{"compound": "UPdSb", "space_group": "P63/mmc", "system": "(0001) surface, ending in half a plane of U over PdSb", "method": "r2SCAN", "work function Φ [eV]": 2.66}
{"compound": "yttrium bismuth oxide Y₃BiO₇", "space_group": "P1̄, no. 2", "system": "bismuth self-interstitial (Biᵢ)", "method": "r2SCAN with HSE06 band edges", "remark": "further charges may be stable", "(+1/+3) thermodynamic transition level above the valence band edge [eV]": 1.35, "(+1/+3) thermodynamic transition level below the conduction band edge [eV]": 1.70}
{"compound": "half-Heusler NbRuSb", "space_group": "F4̄3m, no. 216", "system": "interstitial hydrogen (Hᵢ)", "method": "r2SCAN with HSE06 band edges", "(0/+1) thermodynamic transition level above the valence band edge [eV]": 1.01, "(0/+1) thermodynamic transition level below the conduction band edge [eV]": 0.00}
{"compound": "ZrSe3", "space_group": "P21/m", "system": "Zr vacancy", "method": "r2SCAN+rVV10 with HSE06 band edges", "no. of unpaired electrons for defect charge 0": 2, "no. of unpaired electrons for defect charge -1": 1, "no. of unpaired electrons for defect charge -2": 0.00}
{"compound": "Sr3W2O9", "space_group": "C2/c", "system": "W vacancy", "method": "r2SCAN with HSE06 band edges", "remark": "further charges may be stable", "(−2/−1) thermodynamic transition level above the valence band edge [eV]": 2.60, "(−2/−1) thermodynamic transition level below the conduction band edge [eV]": 1.70, "(−4/−2) thermodynamic transition level above the valence band edge [eV]": 3.10, "(−4/−2) thermodynamic transition level below the conduction band edge [eV]": 1.19, "(−6/−4) thermodynamic transition level above the valence band edge [eV]": 3.11, "(−6/−4) thermodynamic transition level below the conduction band edge [eV]": 1.19}
{"compound": "Ti3SnC", "space_group": "Cmcm", "system": "(010) surface, ending in Sn over 2 Ti", "method": "r2SCAN", "specific surface energy [J/m^2]": 1.73}
{"compound": "calcium vanadium oxide CaVO₃", "space_group": "P1̄, no. 2", "method": "r2SCAN+U", "E_above_hull [meV per atom]": 11, "mass density [g/cc]": 4.28, "lab value": "CaVO3 (perovskite type, Pnma): density 4.291 g/cm³ (X-ray cell volume)"}
{"compound": "copper indium aluminum selenide Cu₂InAlSe₄", "space_group": "I4̄, no. 82", "system": "vacancy on the selenium sublattice (V_{Se})", "method": "r2SCAN with HSE06 band edges", "(0/+2) thermodynamic transition level above the valence band edge [eV]": 0.26, "(0/+2) thermodynamic transition level below the conduction band edge [eV]": 1.21}
{"compound": "rock-salt PbS", "system": "vacancy on the sulfur sublattice (V_{S})", "method": "r2SCAN+rVV10 with HSE06 band edges", "remark": "further charges may be stable", "(0/+2) thermodynamic transition level above the valence band edge [eV]": 0.65, "(0/+2) thermodynamic transition level below the conduction band edge [eV]": 0.16}
{"compound": "chalcopyrite AgAlSe2", "space_group": "I-42d", "method": "r2SCAN", "nearest-neighbour bond length d(Al–Se) [Å]": 2.40, "nearest-neighbour bond length d(Ag–Se) [Å]": 2.66}
{"compound": "ScMg₅In₂ intermetallic", "space_group": "Amm2, no. 38", "system": "(011) surface plane, outermost layer MgIn, subsurface ScMg and, on the other side, outermost layer MgIn, subsurface 2 Mg", "method": "r2SCAN", "surface energy averaged over both terminations [J/m^2]": 0.79, "isotropic part of the mean tensile surface stress [N/m]": 0.6}
{"compound": "monoclinic GeP", "system": "vacancy on the phosphorus sublattice (V_{P}), site 4i at 0.34 0 0.95, in the growth that favours it most", "method": "r2SCAN+rVV10 with HSE06 band edges", "remark": "further charges may be stable", "formation energy with the Fermi level at midgap [eV]": 1.58}
{"compound": "hexagonal La2O3", "space_group": "P-3m1", "system": "C on O's site", "method": "r2SCAN", "remark": "the host may rearrange around C_O(+4)", "metastable (+4/+5) thermodynamic transition level above the valence band edge [eV]": 0.47, "metastable (+3/+4) thermodynamic transition level above the valence band edge [eV]": 2.69}
{"compound": "Sc₄Ir₃Zn intermetallic", "space_group": "R3̄m, no. 166", "system": "(011̄2) surface plane, outermost layer half a plane of Ir, subsurface 2 Sc", "method": "r2SCAN", "out-of-plane displacement of outer iridium atoms (positive away from the slab centre) [Å]": -0.39}
{"compound": "Y2Au2In", "space_group": "P4/mbm", "system": "(110) surface, ending in half a plane of In over Y", "method": "r2SCAN", "specific surface energy [J/m^2]": 1.23}
{"compound": "barium gallium oxide Ba₄Ga₂O₇", "space_group": "P2₁/c, no. 14", "system": "carbon at the oxygen position (C_{O}), site 2a at 0 0 0", "method": "HSE06", "(+2/+4) thermodynamic transition level above the valence band edge [eV]": 2.17, "(+2/+4) thermodynamic transition level below the conduction band edge [eV]": 2.88, "(+1/+2) thermodynamic transition level above the valence band edge [eV]": 2.61, "(+1/+2) thermodynamic transition level below the conduction band edge [eV]": 2.43, "(−2/−1) thermodynamic transition level above the valence band edge [eV]": 3.69, "(−2/−1) thermodynamic transition level below the conduction band edge [eV]": 1.36}
{"compound": "thulium rhenium boride Tm₂ReB₆", "space_group": "Pbam, no. 55", "system": "(041) surface plane, outermost layer B, subsurface 2 B", "method": "r2SCAN", "out-of-plane displacement of outer boron atoms (positive away from the slab centre) [Å]": -0.32}
{"compound": "Rh₂O₃(II)", "system": "manganese at the rhodium position (Mn_{Rh})", "method": "r2SCAN with HSE06 band edges", "remark": "further charges may be stable", "ZPL energy for electron capture by the +1 charge state [eV]": 1.36, "reorganisation energy λ for electron capture by a centre of charge +1 [eV]": 0.17, "average phonon energy for electron capture in charge state +1 [meV]": 55, "lower bound on the Huang–Rhys factor S for electron capture in charge state +1": 3.1, "classical barrier for nonradiative electron capture in the +1 charge state [eV]": 2.05, "PL peak position for radiative electron capture by the +1 charge state [eV]": 1.19}
{"compound": "potassium zinc phosphide KZn₄P₃", "space_group": "R3̄m, no. 166", "system": "antisite zinc on the phosphorus sublattice (Zn_{P}), site 3b at 0 0 0.5", "method": "r2SCAN with HSE06 band edges", "remark": "further charges may be stable", "no. of unpaired electrons for defect charge 0": 1, "no. of unpaired electrons for defect charge -1": 0.00}
{"compound": "C₂H₉BKN", "space_group": "P2₁/c, no. 14", "system": "oxygen at the nitrogen position (O_{N})", "method": "r2SCAN+rVV10 with HSE06 band edges", "(0/+1) thermodynamic transition level above the valence band edge [eV]": 1.89, "(0/+1) thermodynamic transition level below the conduction band edge [eV]": 3.13, "(−1/0) thermodynamic transition level above the valence band edge [eV]": 3.89, "(−1/0) thermodynamic transition level below the conduction band edge [eV]": 1.13}
{"compound": "L12 Mn3Ge", "space_group": "Pm-3m", "system": "(110) surface, ending in half a plane of Mn over MnGe", "method": "r2SCAN", "site-projected magnetic moment of the outermost Mn atoms [μB]": 3.98}
{"compound": "CaSi(BO3)2", "space_group": "R-3", "system": "O vacancy, in the growth that favours it most", "method": "r2SCAN with HSE06 band edges", "energy of formation for net charge +2 with the electron chemical potential at the VBM [eV]": -6.04, "energy of formation for net charge +1 with the electron chemical potential at the VBM [eV]": -1.42, "energy of formation for net charge 0 with the electron chemical potential at the VBM [eV]": 2.33, "energy of formation for net charge -1 with the electron chemical potential at the VBM [eV]": 8.80, "energy of formation for net charge -2 with the electron chemical potential at the VBM [eV]": 16.16}
{"compound": "calcium zinc germanide CaZnGe", "space_group": "P6₃/mmc, no. 194", "system": "(101̄0) surface plane, outermost layer half a plane of Ca, subsurface ZnGe", "method": "r2SCAN", "directionally averaged tensile surface stress [N/m]": -0.4}
{"compound": "K2SrNb6Cl18", "space_group": "R-3", "system": "(01-12) surface, ending in Cl over K, 2 Cl and Nb, from the bulk band edges", "method": "r2SCAN", "EA [eV]": 3.80}